Simulation summary

When Ru randomly substituted for W in hexagonal WC (tungsten carbide) (P-6m2) (11.8 defects per 100 lattice sites, i.e. 24% of the W sublattice) is calculated with DFT-PBEsol, the shortest distance from Ru to the nearest Ru is 2.76 Å, the shortest distance from Ru to the nearest W is 2.78 Å, the shortest distance from Ru to the nearest C is 2.13 Å, the shortest distance from W to the nearest W is 2.79 Å, the shortest distance from W to the nearest C is 2.13 Å and the shortest distance from C to the nearest C is 2.76 Å.